Computed values

DFT (r2SCAN) run on KFe(CO₃)₂ (R3̄) finished: volume = 12.2 Å³/atom
r²SCAN+U run on Ag3MnV2O8 (C2/m) finished: density = 5.63 g/cm³, energy above competing phases = 8 meV/atom
DFT (r2SCAN) run on Ca₃Mn₂N₂F₄ (Immm), transition: Néel finished: energy of disordered spins above the order = 203 meV per spin, share of their size that disordered spins keep = 102 %, change of pressure as the spins disorder = 1.0 GPa
hybrid DFT (HSE06) run on LaCeFe₂O₆ (Pmc2₁) finished: calculated band gap = 2.32 eV
DFT (r2SCAN) run on RbPmF₄ (P4/mmm) finished: density = 4.92 g/cm³, energy above competing phases = 34 meV/atom
DFT (r2SCAN) run on Pd₄HgZn₂Sn (P4/mmm) finished: density = 11.45 g/cm³, energy above competing phases = 89 meV/atom, cohesive energy = 3.29 eV/atom, states at Fermi level = 0.44 per eV per atom
r²SCAN+rVV10 run on Ti₂N₂ClF (P2₁/m) finished: net moment = 0.00 μB/atom
HSEsol run on MgAl₂Se₄ (R3m) finished: calculated least direct gap = 1.17 eV, density = 4.04 g/cm³, energy above competing phases = 147 meV/atom
r²SCAN+rVV10 run on cesium triborate (CsB₃O₅) (P2₁2₁2₁) finished: calculated least direct gap = 6.10 eV; vs lab value: optical gap = 7.42 eV (absorption edge)
hybrid DFT (HSE06) run on strontium thioaluminate (SrAl₂S₄) (I4̄) finished: calculated band gap = 5.00 eV
DFT (r2SCAN) run on Mg2Nb (P4/nmm) finished: density = 3.74 g/cm³, energy above competing phases = 112 meV/atom, cohesive energy = 3.17 eV/atom, states at Fermi level = 0.55 per eV per atom
hybrid DFT (HSE06) run on ordered Mg₀.₅Cd₀.₅Be₂As₂ (R3m) finished: volume = 16.5 Å³/atom